Q: What does ωB97M-V//ωB97X-D3(BJ) give for the reactant complex of the gas-phase ligand exchange Rh(cod)Cp + AlCl3 → Rh(cod)Cl + AlCpCl2 (singlet; cod: 1,5-cyclooctadiene) (remark: not checked against measurements)?
A: The enthalpy at 298 K relative to the separated reactants is -81.7 kJ/mol.

Q: What does ωB97M-V//ωB97X-D3(BJ) give for loss of OH⁺ from gaseous HfF(OH)2⁺ to leave neutral HfF(OH) (remark: not checked against measurements)?
A: The dissociation energy at 0 K is 11.47 eV.

Q: What does RPBE-D3//r2SCAN+rVV10 give for GaMe3 adsorbed on bare AlN(10-10) (coverage 1.08 per nm², intact) (remark: not checked against measurements; partly dissociated, with a bond stretched by over 18%; at best metastable, as a reacted form is lower in r2SCAN+rVV10)?
A: The adsorption energy (negative if bound) is -1.78 eV.

Q: What does r2SCAN+rVV10 give for the reaction Si-Si + H2 → Si-H + H-Si of one molecule with one Si-Si bond in amorphous hydrogenated silicon carbide (a-SiC:H) containing 42 at.% hydrogen (Si40C44H60 model) (at one 2.41 Å bond picked as typical, with the attacked Si bonded to 3 C and 1 Si, and the leaving Si to 3 C and 1 Si at angles of 100°, 104° and 118° to the bond, with the molecule beside it, before it reacts) (remark: the glass is a bond-switching model; other bonds change too; the molecule is no longer intact at the start)?
A: The Bader charge of the attacked Si is 2.72 e, the Bader charge of the leaving Si is 2.73 e, the Bader charge of the molecule's attacking H is -0.70 e and the Bader charge of the transferred H is -0.76 e.

Task: estimate the hybrid DFT (HSE06) result for H interstitial in amorphous In-Ga-Zn-O (In:Ga:Zn = 1:3:6) (mean over 8 sites with 3 Zn around the hydroxyl's O) (remark: a learned potential made the glass; not checked against measurements).
Answer: lowest single-hop barrier (charge +1, the proton moves to another O) 0.77 eV

Q: What does HSE06 on r2SCAN geometries give for an O atom (bonded to 2 In and 2 Zn; 2.37 Å from the defect) at an O vacancy (charge +2; the missing O was bonded to 2 In and 1 Zn; nearest metals In at 2.2 Å, Zn at 2.4 Å, In at 2.4 Å, In at 3.1 Å and Zn at 3.2 Å) in amorphous multicomponent oxide with In, Ga and Zn cations in a mole ratio of 2:1:1 (remark: such values missed their lab check; a learned potential made the glass)?
A: The quadrupole coupling C_Q of ¹⁷O is 3.06 MHz.

Task: estimate the ωB97M-V//ωB97X-D3(BJ) result for the electron-induced dipolar dissociation of gaseous YCl2(SH) into Cl⁻ and YCl(SH)⁺ (remark: not checked against measurements).
Answer: thermochemical threshold energy at 0 K 8.17 eV

Q: What does r2SCAN+rVV10 give for AlMe3 adsorbed on bare α-quartz SiO2(0001), closed by siloxane bridges (coverage 0.70 per nm², intact) (remark: not checked against measurements; counts from the monomer, though the vapour can be largely dimers)?
A: The adsorption energy (negative if bound) is -0.57 eV.

Q: What does DFT (r2SCAN) give for nitrogen at an interstitial site adjacent to oxygen at an interstitial site in 4H-silicon carbide (4H polytype, charge +1, on the C site with 4 Si at 1.89 Å)?
A: The Bader charge of Si (one atom 3.1 Å from the defect's centre) is 2.77 e, the Bader charge of C (one atom 3.1 Å from the defect's centre) is -2.71 e, the Bader charge of C (one atom 3.2 Å from the defect's centre) is -2.71 e, the Bader charge of Si (one atom 3.2 Å from the defect's centre) is 2.72 e, the Bader charge of C (one atom 3.3 Å from the defect's centre) is -2.73 e and the Bader charge of C (mean over 2 atoms 3.4 Å from the defect's centre) is -2.75 e.

Q: What does HSE06-D3(BJ)//r2SCAN+rVV10 give for the etch step (*Si)SiF3 + HF(g) → *SiH + SiF4(g) (HF breaking the last Si-Si back bond) on Si(111) covered by 1 ML H (one per top Si atom) (1.15 nm² cell) (remark: not checked against measurements)?
A: The adsorption energy before reaction (negative if bound) is -0.20 eV, the reaction energy (from the separated reactants to the separated products) is -0.99 eV, the reaction energy (from the separated reactants to the adsorbed products, before desorption) is -1.14 eV and the desorption energy of the gaseous product is 0.15 eV.

Task: estimate the HISS + one-dimensional multiphonon theory with HSE06 coupling result for tellurium at the oxygen position in m-zirconia (on the O site with 4 Zr neighbours at a mean 2.21 Å, net spin 1 μB at charge +5 and 0 μB at charge +4, in a metastable form at charge +4) (remark: it has rearranged away from the named sites; one charge is never the lowest (negative U); an unsure charge correction; the host also self-traps holes; the repulsion is overstated; depends on where the coupling is taken; such values missed their lab check badly, and real capture can be far faster).
Answer: direct multiphonon capture cross-section at 300 K (hole capture at charge +4) 5.5e-24 cm²

Q: What does LAK on r2SCAN geometries give for an O atom (bonded to 1 In, 1 Ga and 1 Zn; 3.82 Å from the defect) at interstitial H (charge +1; as a hydroxyl; nearest metals Zn at 2.4 Å, Zn at 2.5 Å, Zn at 2.7 Å, Ga at 3.1 Å and Ga at 3.1 Å) in amorphous multicomponent oxide with In, Ga and Zn cations in a mole ratio of 1:2:1 (remark: such values missed their lab check; a learned potential made the glass)?
A: The quadrupole coupling C_Q of ¹⁷O is 4.38 MHz.

Task: estimate the r2SCAN+rVV10 with HSE06 band edges result for sodium at an interstitial site in In3AlAs4 (P-43m) (an ordered alloy, in the growth that favours it most, with chemical potentials relative to the elements of -0.7 eV for Na) (remark: a lower state may be missing; not checked against measurements).
Answer: formation energy with Fermi level at valence band top (charge +1) -0.16 eV and formation energy with Fermi level in mid gap 0.35 eV

Task: estimate the r2SCAN + a Boltzmann size-effect model result for CrB-type niobium monoboride ((110) top surface, current along [001], single crystal with fully diffuse surfaces) (remark: not checked against measurements; its bulk resistivity comes from a calculation that missed its lab check).
Answer: square-wire resistivity at 295 K (5 nm wide) 33.6 μΩ cm, square-wire resistivity at 295 K (10 nm wide) 20.9 μΩ cm and square-wire resistivity at 295 K (20 nm wide) 14.4 μΩ cm

Task: estimate the ωB97M-V//PBE0-D3(BJ) result for the gas-phase reaction SnH3(NMe2) → SnH2 + HNMe2 (remark: not checked against measurements).
Answer: activation enthalpy at 298 K (one step) 189.0 kJ/mol, Gibbs energy of activation at 298 K and 1 bar (one step) 189 kJ/mol, Gibbs energy of activation at 500 K and 1 bar (one step) 189 kJ/mol and Gibbs energy of activation at 700 K and 1 bar (one step) 190 kJ/mol

Q: What does PBE0-D3(BJ)//ωB97X-D3(BJ) give for gaseous WF2 (name: tungsten difluoride) (remark: the singlet is spin-contaminated, so the true gap is probably about twice this; a ground state's spin is unsure)?
A: The electronic energy of the singlet relative to the triplet is 0.24 eV.

Q: What does HSE06 on r2SCAN+rVV10 geometries give for Nd:ZrO2 in the antipolar Pbca phase, 12.5 cation% Nd, with compensating V_O on 3.12% of O sites (stress-free, one quasi-random Zr28Nd4O62 cell) (remark: not checked against measurements; 4f levels left out)?
A: The computed band gap (counting any defect levels) is 5.21 eV.

Q: What does r2SCAN on r2SCAN+rVV10 geometries give for tantalum-doped 2H-WS2 (P63/mmc) at a doping level of 3.7×10²⁰ atoms/cm³ (2% W-site substitution) (bulk layered crystal, periodic array of neutral dopants, at the undoped r2SCAN+rVV10 lattice, no spin-orbit coupling) (remark: not checked against measurements)?
A: The energy of the conduction valley at 0.25 of the way from K to H relative to the band edge (undoped host) is 0.169 eV and the change on doping in the energy of the conduction valley at 0.25 of the way from K to H relative to the band edge is 0.005 eV.

Task: estimate the ωB97M-V//ωB97X-D3(BJ) result for the gas-phase dissociation TeMe(NHMe)⁺ → Te(NHMe)⁺ + CH3 (remark: not checked against measurements; a ground state's spin is unsure; spin-contaminated).
Answer: dissociation energy at 0 K 2.55 eV

Task: estimate the r2SCAN-D4/SMD//B3LYP-D4 with no outer waters result for the aqueous conversion of [Hf(OH)2(H2O)6]²⁺ (dodecahedral, singlet) to [Hf(OH)2(H2O)4]²⁺ (octahedral, singlet) (balanced by liquid water) (remark: not checked against measurements).
Answer: standard Gibbs energy change at 25 °C -3.6 kJ/mol

Task: estimate the ωB97M-V//ωB97X-D3(BJ) result for gaseous P(NH2)2 (name: diamidophosphorus).
Answer: change in the cation's energy on relaxing from the neutral's geometry -0.82 eV

Task: estimate the DFT (PBEsol) result for C diffusion along the Σ5 (001) twist grain boundary in fcc Rh (remark: the same calculation in r2SCAN missed its lab check; may depend on the cell's width).
Answer: migration barrier of the interstitial C (along [-130]) 1.15 eV

Q: What does DFT (r2SCAN) give for interstitial H in amorphous In-Ga-Zn oxide (In:Ga:Zn = 3:1:2) (charge -1, with H bonded to Zn at 1.70 Å, In at 1.91 Å, In at 2.18 Å, and 2.41 Å from the nearest O) (remark: a learned potential made the glass; this method's wavenumbers just missed their lab check)?
A: The highest harmonic wavenumber of H is 1425 cm-1 and the Bader charge of H is -0.48 e.

Q: What does ωB97X-D3(BJ) give for gaseous Et2O (name: diethyl ether)?
A: The zero-point energy is 3.742 eV.

Task: estimate the PBEsol on r2SCAN geometries result for copper at the aluminum position in vanadium aluminum carbide (P6_3/mmc) (remark: not checked against measurements).
Answer: solution energy (against bulk Cu and bulk Al) 0.91 eV

Q: What does scalar-relativistic r2SCAN give for an isolated pair of neutral Sr and Xe atoms (lowest electronic state found, spin-unrestricted)?
A: The expectation value of S² (0.8 Å apart) is 0.00, the expectation value of S² (0.9 Å apart) is 0.00, the expectation value of S² (1 Å apart) is 0.00, the expectation value of S² (1.1 Å apart) is 0.00, the expectation value of S² (1.2 Å apart) is 2.01 and the expectation value of S² (1.3 Å apart) is 1.00.

Task: estimate the LC-ωPBE-D3(BJ)/SMD//B3LYP-D4 result for the aqueous cleavage of the Sb-O bond of Sb(OH)2-OSb(OH)2 (a cluster model of the native oxide of a III-V compound of Sb) by HF with H3O⁺ (3 further explicit waters, etchant at 1 mol/L, its parts already together, associative path) (remark: this method missed its lab check).
Answer: Gibbs energy of the reactant complex relative to the separated reactants (25 °C) 7.6 kJ/mol, Gibbs energy of the first intermediate relative to the separated reactants (adduct, 25 °C) -16.0 kJ/mol, Gibbs energy of the second intermediate relative to the separated reactants (adduct, 25 °C) -8.5 kJ/mol and Gibbs energy of the product complex relative to the separated reactants (25 °C) -14.2 kJ/mol

Task: estimate the HSE06 on r2SCAN geometries result for an O atom (bonded to 1 In and 3 Zn at 1.94 to 2.28 Å) in indium zinc oxide (amorphous, 1 In per 1 Zn) (defect-free, quenched sample 4) (remark: such values missed their lab check; a learned potential made the glass).
Answer: quadrupole coupling C_Q of ¹⁷O -1.75 MHz

Q: What does r2SCAN with semicore states give for an O atom (bonded to 2 In and 2 Ga at 1.93 to 2.27 Å) in amorphous multicomponent oxide with In, Ga and Zn cations in a mole ratio of 4:1:1 (defect-free, quenched sample 3) (remark: such values missed their lab check; a learned potential made the glass)?
A: The quadrupole coupling C_Q of ¹⁷O is 3.84 MHz.

Q: What does scalar-relativistic CCSD(T) give for an isolated neutral Cl–Xe atom pair (lowest electronic state found, head-on collision, by centre-of-mass energy) (remark: not checked against measurements)?
A: The distance of closest approach (at 1000 eV) is 0.595 Å.

Task: estimate the ωB97M-V without VV10//ωB97X-D3(BJ) result for gaseous Te(SMe)2 (name: bis(methanethiolato)tellurium).
Answer: dipole moment 0.50 D

Task: estimate the HISS result for selenium at the oxygen position in IGZO (P2/m) (with its cations ordered, on the O site with 1 Ga + 3 In neighbours at a mean 2.15 Å, net spin 0 μB at charge +4 and 1 μB at charge +3) (remark: it has rearranged away from the named sites; one charge is never the lowest (negative U); an unsure charge correction).
Answer: mass-weighted displacement ΔQ between the charge states (+4/+3) 4.69 amu^½ Å and largest displacement of an atom between the charge states (+4/+3) 0.34 Å